According to PBEsol, ordered In0.25Ga0.5Al0.25As (No. 160) (at the lattice parameters of InGa2AlP4) (remark: doubtful) has a static permittivity of 13.

According to r²SCAN, SnHf3O8 (No. 121) (+2.4% (001) biaxial strain) has an energy relative to the unstrained cell of 21.27 meV/atom and a mean in-plane stress, positive in tension of 12.24 GPa.

According to r²SCAN+D3(BJ), LuAlBr4Cl2 (C2) has a hole mass (harmonic mean over directions) of 1.683 m_e, a highest zone-centre vibration of the computed cell of 346.1 cm⁻¹ and an energy of mixing from LuAlCl6 and LuAlBr6 in the C2 structure of 0.848 meV/atom.

According to HSE06, YCaC4 (No. 65) (+3% uniaxial deformation along [001]) has a volume of 15 Å³ per atom.

According to HISS, CuZn4Si (No. 123) has a density of states within about 0.2 eV of the Fermi level of 0.221 states/eV per atom.

According to HSE06, LiKTe (No. 129) has a theoretical smallest direct gap of 3.265 eV.

According to LDA, MgTiZnPt (F-43m) has a density of states within about 0.2 eV of the Fermi level of 0.498 states/eV per atom and a mean Fermi velocity of 2.887 10⁵ m/s.

According to HSE06, Ti6Cd2Cu (Fmmm) (+1.5% uniaxial strain along [010]) has a density of states within about 0.2 eV of the Fermi level of 0.363 states/eV per atom.

At the PBEsol level, CuAu-ordered Ga0.5Al0.5N (shear strain of +3.38% between the [100] and [001] directions) shows an energy relative to the unstrained cell of 6.337 meV/atom and a shear stress of 5.510 GPa.

According to LDA, Zn3AuIr2 (No. 123) has an energy of formation of -0.2 eV per atom.

At the PET-OMAD-S (machine-learned potential) level, Pb3SnSTe3 (R3m) (+2% uniaxial strain along [0001]) shows a lowest optical phonon at the zone centre (negative if imaginary) of 35.83 cm⁻¹.

At the PET-OMat-S+D3(BJ) (machine-learned potential) level, AuAg2LiNa2C6 (No. 5) shows a transverse speed of sound in a polycrystal of 2.047 km/s and an elastic Debye temperature of 254.4 K.

At the optPBE-vdW level, zinc blende aluminum phosphide (-3% (111) biaxial strain) shows a volume of 20 Å³ per atom.

According to HSE06, MnCaF6 (No. 166) (remark: without LO-TO splitting) has a top optical phonon of 650 cm⁻¹.

According to LDA, Na2InAlSe2S2 (C2) has an energy of formation of -1.0 eV per atom.

At the HSE06 level, Nb2ScB6 (No. 191) shows a theoretical band gap of 0.0 eV.